Compound	experiment	Functional	Remark	Result
Cmcm AgCuS(010) on Pa-3 RuS2(100)	-	r2SCAN+rVV10 with HSE06 band edges	-	valence-band edge of AgCuS above that of RuS₂ 1.20 eV; conduction-band edge of AgCuS above that of RuS₂ 0.58 eV
Cu₂MgSiS₄(110)/ZnSiN₂(100) interface	-	r2SCAN+rVV10 with HSE06 band edges	-	valence-band edge of Cu₂MgSiS₄ above that of ZnSiN₂ 1.45 eV; conduction-band edge of Cu₂MgSiS₄ above that of ZnSiN₂ -0.32 eV
ZnWO₄(010)/trigonal La₂O₃(0001) interface	-	r2SCAN+rVV10 with HSE06 band edges	-	valence-band edge of ZnWO₄ above that of La₂O₃ -1.17 eV; conduction-band edge of ZnWO₄ above that of La₂O₃ -2.10 eV
InPS₄(100)/AlInN₂(100) [wurtzite (11-20)] interface	-	r2SCAN+rVV10 with HSE06 band edges	-	valence-band edge of InPS₄ above that of AlInN₂ -0.53 eV; conduction-band edge of InPS₄ above that of AlInN₂ 0.42 eV
SrAs(10-10)/Dy₂O₃(110) interface	-	r2SCAN+rVV10 with HSE06 band edges	4f levels left out	valence-band edge of SrAs above that of Dy₂O₃ 3.40 eV; conduction-band edge of SrAs above that of Dy₂O₃ -1.52 eV
La₂Hf₂O₇(110)/SnSb₂Te₄(0001) interface	-	r2SCAN+rVV10 with HSE06 band edges	-	valence-band edge of La₂Hf₂O₇ above that of SnSb₂Te₄ -1.93 eV; conduction-band edge of La₂Hf₂O₇ above that of SnSb₂Te₄ 3.76 eV
InGaO₃(0001)/ZnSnF₆(01-12) interface	-	r2SCAN+rVV10 with HSE06 band edges	-	valence-band edge of InGaO₃ above that of ZnSnF₆ 2.17 eV; conduction-band edge of InGaO₃ above that of ZnSnF₆ -0.86 eV
I-42d ZnSnAs2(110) on F-43m InP(110)	-	r2SCAN+rVV10	not checked against measurements	valence-band edge of ZnSnAs₂ above that of InP 0.49 eV; conduction-band edge of ZnSnAs₂ above that of InP -0.29 eV
SiO₂(101) (P4₁2₁2)/AlPO₄(0001) interface	-	r2SCAN+rVV10 with HSE06 band edges	-	valence-band edge of SiO₂ above that of AlPO₄ -2.77 eV; conduction-band edge of SiO₂ above that of AlPO₄ -3.06 eV
RbH(100)/K₂Te(111) interface	-	r2SCAN+rVV10 with HSE06 band edges	-	valence-band edge of RbH above that of K₂Te -0.38 eV; conduction-band edge of RbH above that of K₂Te 0.74 eV
InGaAs₂(112) [zincblende (110)]/InGaP₂(100) [zincblende (110)] interface, lattice match 3	-	r2SCAN+rVV10	not checked against measurements	valence-band edge of InGaAs₂ above that of InGaP₂ 0.43 eV; conduction-band edge of InGaAs₂ above that of InGaP₂ -0.71 eV
SiC₂N₄(100)/HgCdO₂(100) interface	-	r2SCAN+rVV10 with HSE06 band edges	-	valence-band edge of SiC₂N₄ above that of HgCdO₂ -0.19 eV; conduction-band edge of SiC₂N₄ above that of HgCdO₂ 3.52 eV
F-43m BAs(111)B on I41/amd HfSiO4(100)	-	r2SCAN+rVV10 with HSE06 band edges	-	valence-band edge of BAs above that of HfSiO₄ 5.08 eV; conduction-band edge of BAs above that of HfSiO₄ -0.46 eV
monoclinic Al₂O₃(100)/ZnGeAs₂(100) interface	-	r2SCAN+rVV10 with HSE06 band edges	-	valence-band edge of Al₂O₃ above that of ZnGeAs₂ -4.01 eV; conduction-band edge of Al₂O₃ above that of ZnGeAs₂ 1.60 eV
ZnSe(100)/MnSe(100) interface	the interface of MnSe with ZnSe: valence band offset 0.17 eV (in size)	r2SCAN+rVV10 with HSE06 band edges	-	valence-band edge of ZnSe above that of MnSe -0.42 eV; conduction-band edge of ZnSe above that of MnSe -0.28 eV
AlInP₂(100) [zincblende (110)]/CdGeAs₂(110) interface, lattice match 2	-	r2SCAN+rVV10	this method missed its lab check	valence-band edge of AlInP₂ above that of CdGeAs₂ -0.63 eV; conduction-band edge of AlInP₂ above that of CdGeAs₂ 1.05 eV